hafnon (HfSiO4), Al–Y complex (Al_Si–Y_Hf), spin-1/2 center with charge -1, near-Cs symmetry | PBEsol on HSE06 geometries | N↑ − N↓ summed over all Al atoms: -0.01 electrons | N↑ − N↓ summed over all Hf atoms: -0.02 electrons | N↑ − N↓ summed over all O atoms: 1.03 electrons | N↑ − N↓ summed over all Si atoms: 0.00 electrons | N↑ − N↓ summed over all Y atoms: 0.00 electrons
a-InGaO (In:Ga = 3:1), O atom (bonded to 3 In and 1 Ga; 3.52 Å from the defect) at an O vacancy holding one H (charge +1; as H on metal; the missing O was bonded to 3 In and 1 Ga; nearest metals Ga at 2.0 Å, In at 2.1 Å, In at 2.2 Å, In at 2.4 Å and In at 3.6 Å) | HSE06 on r2SCAN geometries (remark: such values missed their lab check; a learned potential made the glass) | ¹⁷O NMR quadrupolar coupling parameter C_Q: -2.39 MHz
dissociation of adsorbed Al(CH3)3 into adsorbed Al(CH3)2 and CH3 on I-precovered, Al-terminated θ-CuAl2(001) (6.8 I/nm²), 1.46 nm² of surface per periodic cell | harmonic transition-state theory on optB88-vdW//rev-vdW-DF2 (remark: the same calculation in rev-vdW-DF2 missed its lab check on clean surfaces' barriers; the surface itself rearranges; the layer rearranges into a higher form than its reference, and a lower one may exist; any barrier to entering the layer is left out; only an estimate, as no saddle converged) | log10 γ (reaction probability per gas-phase collision with the surface, no blocking by the layer, 300 °C): -7.4
additional O atom in a-NbN, averaged over supercells, half-occupancy condition for the most stable site with an ideal triplet O2 gas | DFT-r2SCAN (remark: not checked against measurements; a most stable site has a host atom moved to another place, and a lower one may have been missed; a cell of the glass isn't fully settled; a learned potential made the glass) | log10 of the gas pressure in bar at 25 °C: -132.8 | log10 of the gas pressure in bar at 100 °C: -104.3 | log10 of the gas pressure in bar at 400 °C: -53.8
bare Mo(110) slab, N atom (bonded to 2 C and Si, and to Mo of the surface; one of 2 alike) of intact adsorbed SiH2(NEt2)2, coverage 0.65 × 10¹⁴ cm⁻² | r2SCAN+rVV10 (remark: at best metastable, as a reacted form is lower) | d_min(N–C): 1.48 Å | d_max(N–C): 1.49 Å | length of the N–Si bond: 1.81 Å | interatomic distance of the N-Mo bond (adsorbate to substrate): 2.57 Å | height z (z = 0 at the top heavy atom of the adsorbate-free surface): 2.6 Å
elementary step SiH2OC(CH3)(CHC(CH3)(O))(ads) → acac(ads) + SiH2(ads) on the Ir(100) surface, acac: acetylacetonate | rev-vdW-DF2 (remark: the saddle is mainly another motion than the bond's breaking; further bonds break past the saddle) | O-Si bond length in the transition state (breaking bond): 1.82 Å | ν‡ (magnitude of the imaginary frequency, fixed slab): 278 cm⁻¹ | total net Bader charge of the adsorbed species in the TS geometry: -0.02 e | ZPE correction to the forward barrier: -0.08 eV
W(001)/o-Hf0.5Zr0.5O2/W(001) capacitor with an excess of 6.0 O/nm², O atom (bonded to 1 Si at 1.70 Å, 2 Hf at 2.19 to 2.28 Å and 1 Zr at 2.33 Å; bonded to the added Si; 4.4 Å into the orthorhombic Hf0.5Zr0.5O2 from the electrode's outer plane that the polarization points towards) at Si on Zr's site (3.5 Å into the orthorhombic Hf0.5Zr0.5O2 from the electrode's outer plane that the polarization points towards) in a stack | PBEsol ΔSCF on r2SCAN geometries (remark: atoms' shifts narrowly missed their lab check; one small model of the interface; the stack has a lower, rebuilt form; atoms move off their sites; the oxide's binding energies are probably too high) | O 1s CEBE (zero at EF, scale calibrated to one measured line): 532.47 eV
Zr (P63/mmc, hexagonal), decohesion between adjacent (11-20) planes | DFT-r2SCAN (remark: this method missed its lab check; r2SCAN probably overstates the clean faces' magnetism; leaves out plastic flow and lattice trapping) | lowest mode-I Griffith critical stress intensity KG among all crack-front directions: 0.64 MPa m^0.5 | mode I critical stress intensity factor from the Griffith criterion, maximized over crack-front directions: 0.67 MPa m^0.5
α-quartz SiO2(0001), F coverage 9.7 nm⁻², following replacement of 2.1 O nm⁻² with 2 F per replaced O, removal of one surface atom as SiF4(g), simulation cell with a 1.44 nm² cross-section parallel to the surface | rev-vdW-DF2//r2SCAN+rVV10 (remark: not checked against measurements; an upper bound) | removal energy at the easiest site found, with any ligands taken from the surface: 1.54 eV
non-attaching electron-impact ion-pair formation SiCl2(py) → SiCl(py)⁺ + Cl⁻ in the gas phase, py: pyridine | CCSD(T)//ωB97X-D3(BJ) (remark: not checked against measurements) | Eth (thermochemical, 0 K): 6.44 eV
an O vacancy near the interface of amorphous Al2O3 on bixbyite In2O3(001), 3.0 Å into the amorphous Al2O3 from interface 1, at a site bonded to 3 Al | DFT-HSE06 (remark: one site in one model; one charge is only metastable; this method missed its lab check) | ε(+1/0) − E_VBM of bixbyite In2O3: 2.79 eV | transition level below conduction band of bixbyite In2O3 (+1/0): -0.19 eV | E(+1/0) − EV, with EV of amorphous Al2O3: 2.84 eV | trap depth below the conduction band of amorphous Al2O3, +1/0 transition: 2.60 eV
wurtzite AlN (P63mc), Li on Al's site next to Sc on Al's site, charge 0, spin 1, about Cs symmetry, nucleus: Al with 4 N at 1.87 to 1.88 Å, 1.88 Å from the atom with the most spin, mean of 2 alike | DFT-HSE06 (remark: the isotropic part lacks core polarization) | isotropic ²⁷Al HFCC: -13.6 MHz | ²⁷Al anisotropic hyperfine constant b (A∥ = a + 2b): 0.46 MHz
monoclinic (P21/c) HfO2 with Y on 6.25% of cation sites and H on 3.12% of anion sites, zero pressure, one Hf30Y2O62H2 SQS | r2SCAN+rVV10 | ⟨Z*⟩ of Y: 3.83 e | ⟨Z*⟩ of Hf: 5.10 e | ⟨Z*⟩ of O: -2.56 e | ⟨Z*⟩ of H: -0.89 e
near-interface Ga vacancy in a pseudomorphic Al0.5Ga0.5N/GaN(0001) heterostructure, in Al0.5Ga0.5N, 4.1 Å from interface 1 (GaN (0001), Ga face, against Al0.5Ga0.5N), 4 N first neighbours | DFT-HSE06 (remark: one site in one model; this method missed its lab check) | isotropic 14N hyperfine parameter at the most spin-polarized atom in charge state -2: 31.8 MHz
gaseous Co(CH3)Cp | ωB97X-D3(BJ) | permanent electric dipole moment (μ): 1.37 D
monoclinic ZrO2 (P21/c), Y on Zr's site, charge +1, spin 1, about C1 symmetry, nucleus: O with 2 Zr at 2.17 to 2.20 Å and 1 Y at 2.37 Å, with the most spin | DFT-HSE06 (remark: a lower, rearranged state exists) | principal component of A(¹⁷O) with the smallest absolute value: 39.2 MHz | intermediate-magnitude principal value of the ¹⁷O hyperfine tensor: 40.0 MHz | principal component of A(¹⁷O) with the largest absolute value: -144 MHz | core-polarization contribution to the ¹⁷O isotropic hyperfine coupling constant: 52.0 MHz
amorphous oxide with a metal composition of In:Ga:Zn = 3:2:1, O atom (bonded to 2 In and 1 Ga; to 2 In, 1 Ga and 1 Zn without the defect; 2.65 Å from the defect) at an O vacancy holding one H (charge -1; as H on metal; the missing O was bonded to 1 In, 1 Ga and 1 Zn; nearest metals In at 1.7 Å, Ga at 1.8 Å, Ga at 2.7 Å, Ga at 3.1 Å and In at 3.7 Å) | DFT-r2SCAN (remark: such values missed their lab check; a learned potential made the glass; metals trap two of the electrons, and in HSE06 such forms are almost never as stable as charge +1; includes a lasting rearrangement of the glass) | ¹⁷O NMR quadrupolar coupling parameter C_Q: 5.65 MHz | ηQ: 0.45
gaseous VCp(OH), name: (cyclopentadienyl)(hydroxo)vanadium | PBE0-D3(BJ)//ωB97X-D3(BJ) (remark: not checked against measurements; the ion is at best metastable) | adiabatic electron affinity Eea: -0.18 eV | first VDE of the corresponding monoanion: 0.39 eV
InGaZnO4 (R3m) with Y on 11.1% of the In sites (1.4×10²¹ cm⁻³), crystal with Ga and Zn in separate layers, periodic array of neutral dopants, at the undoped r2SCAN lattice, no spin-orbit coupling | HSE06 on r2SCAN geometries (remark: not checked against measurements) | free carriers per dopant in the host bands: 0.00 | calculated EC − EV of the undoped host: 2.995 eV | calculated minimum filled-to-empty band gap E_gap of the doped material across the Brillouin-zone sampling points: 3.142 eV
substitutional zirconium impurity on a host site 0.7 Å below the stepped (211) face of rhodium | r2SCAN+rVV10 on rescaled rev-vdW-DF2 geometries (remark: the same calculation in rev-vdW-DF2 missed its lab check on pure metals; the slab may have a lower magnetic state) | substitutional energy of Zr at the Rh site (μ_Zr and μ_Rh from the pure solids): -2.95 eV | impurity segregation energy, E(this site) − E(same site type 4.5 Å deep): -0.91 eV
AlAs (F-43m, cubic), primary knock-on aluminum atom, PKA coordinated by 4 As, 144-atom supercell, 0 K, recoil direction [-1 0.15 0.55], 46° from the direction to a bonded neighbor, impact parameter 1.1 Å with the As atom 4.6 Å ahead, single trajectory, PKA energy 29.7 eV | r2SCAN molecular dynamics | primary knock-on atom (PKA) kinetic energy Ek at a simulation time of 35.93 fs: 6.07 eV | primary knock-on atom (PKA) kinetic energy Ek at a simulation time of 54.4 fs: 5.14 eV | primary knock-on atom (PKA) kinetic energy Ek at a simulation time of 81.89 fs: 0.69 eV | primary knock-on atom (PKA) kinetic energy Ek at a simulation time of 123.24 fs: 1.27 eV | primary knock-on atom (PKA) kinetic energy Ek at a simulation time of 180.58 fs: 1.63 eV | primary knock-on atom (PKA) kinetic energy Ek at a simulation time of 271.24 fs: 0.39 eV
the first transition state in the aqueous oxidation of the Si-Si bond of SiF-Si at a corner of a ten-atom cage cut from silicon and capped with H, as on a (111) face (a cluster model of silicon) by H2O2 with HF, 3 further explicit waters, etchant at 1 mol/L, its parts already together, multistep oxidation; at this point: Si-O forms and H transfer | B3LYP-D4/C-PCM | length of the Si–Si bond to the leaving group: 2.355 Å | unsigned wavenumber of the imaginary mode: 189 cm⁻¹ | incipient Si–O bond length: 2.069 Å | angle θ between the incipient bond and the bond to the leaving group (LG): 88 deg
a-InZnO (In:Zn = 2:1), In atom (bonded to 6 O and 1 H; to 6 O without the defect; 2.11 Å from the defect) at interstitial H (charge -1; as H on metal; nearest metals In at 1.7 Å, Zn at 1.8 Å, In at 2.1 Å, In at 3.3 Å and In at 3.4 Å) | HSE06 on r2SCAN geometries (remark: such values missed their lab check, which had only other elements; a learned potential made the glass; usually not the lowest form at this charge) | ¹¹⁵In quadrupolar coupling constant C_Q: -217 MHz
(111)-oriented Si slab with each top Si atom singly terminated by H, recoil ejection of H from the surface, kicked atom H, the highest in the slab, with 1 H-Si bond to the surface, launched at 25° to the outward surface normal, azimuth random among open directions, cell area 1.15 nm², 0 K | r2SCAN+rVV10 on r2SCAN geometries (remark: the same calculation in r2SCAN missed its lab check on differences between elements' cohesive energies) | energy required to fully detach neutral H without re-optimisation of any atomic positions: 3.52 eV
amorphous Ga2O3 (a-Ga2O3), O atom (bonded to 3 Ga at 1.87 to 1.93 Å) (the 3rd highest in coupling of 3 such), undefected host, quenched structure no. 8 | DFT-r2SCAN (remark: such values missed their lab check; a learned potential made the glass) | ¹⁷O NMR quadrupolar coupling parameter C_Q: 2.39 MHz | ηQ: 0.63
reactant complex (RC) for SnCl4 + (CH3)3CNH2 → Sn((CH3)3CNH)Cl3 + HCl (protolysis, gas phase), 2S+1 = 1 | ωB97X-D3(BJ) | Sn-Cl bond length (bond that breaks during the reaction): 2.33 Å | Sn-Cl Mayer bond order (bond broken by the reaction): 0.93 | H-N bond length (bond that breaks during the reaction): 1.02 Å | H-N Mayer bond order (bond broken by the reaction): 0.95 | r(Sn–N) for the bond made in the reaction: 2.34 Å | Sn-N MBO (bond formed on reaction): 0.47
ZrB2 (P6/mmm, hexagonal), vacancy-mediated Pt diffusion, substituting for Zr, as a complex with a vacant Zr site | optB86b-vdW on r2SCAN geometries (remark: the same calculation in r2SCAN missed its lab check; may not be converged with the cell's size; an upper bound) | diffusion activation energy at constant vacancy concentration: 4.00 eV
a-GaZnO (Ga:Zn = 5:1), hydroxyl's O at interstitial H (charge -1; with two electrons trapped on metals) | HSE06 ΔSCF on r2SCAN geometries (remark: a learned potential made the glass; some sites may ionize in a larger cell; some sites aren't minima in HSE06; most sites include a lasting rearrangement of the glass) | intersite spread in the chemical shift of the O 1s photoelectron binding energy (1σ, 36 sites): 0.48 eV
polar orthorhombic Hf0.5Zr0.5O2 with Ce substituting for 12.5% of the cations, Hf14Zr14Ce4O64 SQS supercell, one configuration, matched to the polar phase's (001) plane at 0% biaxial strain, own lowest-energy orientation | r2SCAN+rVV10 | volume per cation site: 34.50 Å^3 | mean in-plane stress (tensile positive): 0.0 GPa
Ti-doped tetragonal ZrO2 (P42/nmc) with 12.5% of the cation sites substituted, Zr28Ti4O64 SQS supercell, one configuration, matched to the polar phase's (111) plane at +2% biaxial strain, own lowest-energy orientation | HSE06 on r2SCAN+rVV10 geometries (remark: not checked against measurements; the polar phase is strongly distorted; the tetragonal cell is distorted, and is tetragonal only on average) | highest occupied state relative to that of the polar Pca2_1 film (anion alignment): -0.04 eV | CBM position referenced to the CBM of the polar Pca21 film, using anion alignment: 0.03 eV
tetragonal P42/nmc Hf0.5Zr0.5O2 with Ba substituting 3.12% of the cation sites and charge-compensating vacancies on 1.56% of the O sites, Zr16Hf15BaO63 SQS supercell, one configuration, matched to the polar phase's (001) plane at +1% biaxial strain, own lowest-energy orientation | r2SCAN+rVV10 (remark: the tetragonal cell is distorted, and is tetragonal only on average) | average AIM (Bader) charge of Hf: 2.73 e
amorphous oxide with a metal composition of In:Ga:Zn = 4:1:1, O atom (bonded to 3 In; 2.97 Å from the defect) at an O vacancy (charge 0; the missing O was bonded to 2 In and 1 Ga; nearest metals Ga at 1.6 Å, In at 1.8 Å, In at 2.5 Å, In at 3.3 Å and In at 3.5 Å) | HSE06 on r2SCAN geometries (remark: such values missed their lab check; a learned potential made the glass) | ¹⁷O NMR quadrupolar coupling parameter C_Q: 5.12 MHz